Simulation summary

Formula, Space group, System, Method, Remark, Result
gaseous ZnH(CF3), -, name: hydrido(trifluoromethyl)zinc, binary-encounter-Bethe (BEB) theory on Hartree-Fock orbitals with an ωB97M-V threshold, not checked against measurements, total cross section for ionization by electron impact at 12 eV 0.0809 Å²; total cross section for ionization by electron impact at 15 eV 0.439 Å²; total cross section for ionization by electron impact at 20 eV 1.26 Å²; total cross section for ionization by electron impact at 30 eV 3.33 Å²; total cross section for ionization by electron impact at 50 eV 5.72 Å²; total cross section for ionization by electron impact at 70 eV 6.75 Å²
rock-salt TiC, Fm-3m, Rh on Ti's site, r2SCAN, not checked against measurements, "diagonal component of the isotropic elastic dipole tensor, P_11 = P_22 = P_33 (positive for lattice expansion) -0.9 eV"
intermediate in the aqueous oxidation of the Si-Ge bond of Si(OSiH3)3-GeH3 (a cluster model of SiGe under its native oxide) by HO2⁻, -, "3 further explicit waters, etchant at 1 mol/L, multistep oxidation; at this point: adduct", ωB97M-V/SMD//B3LYP-D4, -, Wiberg index of the scissile Si–Ge bond to the leaving group 0.82; intrinsic atomic orbital partial charge on the central silicon atom 1.52 e; IAO charge on the leaving Ge 0.12 e
amorphous InGaZnO₄, -, "Zn atom (bonded to 5 O; 3.68 Å from the defect) at interstitial H (charge -1; as H on metal; nearest metals In at 1.9 Å, In at 2.2 Å, Ga at 2.6 Å, Ga at 2.6 Å and Zn at 2.8 Å)", HSE06 on r2SCAN geometries, such values missed their lab check; a learned potential made the glass; usually not the lowest form at this charge, QCC C_Q for Zn-67 43.1 MHz
free-standing (001) slab of tetragonal (P42/nmc) HfO₂ with 2 cation layers, -, "indexed on a 3.6 × 3.6 × 5.2 Å cell, in-plane lattice relaxed, with areas as cut, bare, held to its symmetry", one-shot HSE06 on r2SCAN+rVV10 orbitals and geometries, not checked against measurements; keeps its phase only while its symmetry is held; the k-mesh can miss a band edge, ionization energy averaged over both surfaces 9.54 eV; electron affinity referenced to the mean vacuum level of the two surfaces 2.64 eV; computed VBM–CBM gap (counting any surface states) 6.9 eV
tetragonal (P42/nmc) ZrO2 with La on 12.5% of the cation sites and F on 6.25% of the anion sites, -, "stress-free, one quasi-random Zr28La4O60F4 cell", LDA, "the same calculation in r2SCAN+rVV10 missed its lab check; the tetragonal cell is distorted, and is tetragonal only on average", energy referenced to the polar Pca21 structure -8.9 meV per formula unit
gas-phase ion-pair dissociation e⁻ + InCl₃ → InCl₂⁺ + Cl⁻ + e⁻, -, -, CCSD(T)//ωB97X-D3(BJ), not checked against measurements, thermochemical onset at 0 K 8.27 eV
a-In-Zn-O (cation ratio In:Zn = 1:5), -, "O atom (bonded to 4 Zn; 3.03 Å from the defect) at an O vacancy holding one H (charge -1; as H on metal; the missing O was bonded to 1 In and 3 Zn; nearest metals Zn at 1.8 Å, Zn at 2.2 Å, In at 2.3 Å, Zn at 2.5 Å and Zn at 3.1 Å)", HSE06 on r2SCAN geometries, "such values missed their lab check; a learned potential made the glass; it may ionize in a larger cell; metals trap two of the electrons, and in HSE06 such forms are almost never as stable as charge +1", ¹⁷O quadrupolar coupling constant C_Q 2.42 MHz
gas-phase dissociative electron attachment e⁻ + As(tBu)Cl2 → As(tBu)Cl + Cl⁻, -, -, B2GP-PLYP-D3(BJ)//ωB97X-D3(BJ), not checked against measurements, thermochemical onset at 0 K -0.20 eV
interstitially incorporated C close to where the SiO₂ film meets the 4H-SiC(1-100) substrate, -, "1.1 Å into the amorphous SiO2 from interface 1, bonded to 1 C + 1 O at charge +2, bonded to 1 O + 2 Si at charge -2", TASK, one site in one model; the same calculation in HSE06 missed its lab check, E(+1/0) − E_V in terms of the 4H-SiC valence band edge 1.02 eV
elementary step Ta(CH₂)* → Ta* + CH₂* on the Si-terminated TaSi₂(10-12) slab, -, -, harmonic transition-state theory on optB88-vdW//rev-vdW-DF2, "the same calculation in rev-vdW-DF2 missed its lab check on barriers; the barrier may be too low, as DFT didn't follow the whole path", log10(k_f/s⁻¹) at 200 °C 2.2; log10(k_f/s⁻¹) at 300 °C 4.0; log10(k_f/s⁻¹) at 400 °C 5.3
sinoite (disilicon dinitride oxide), -, "vacancy–H defect pair (Vac_Si–Hᵢ), charge -3, C1 symmetry, local vibrational mode: the only one, mainly a stretch of O-H", HSE06 at r2SCAN's lattice, "rough, as the stretch pulls hard on its neighbours", ν_harm 3222 cm-1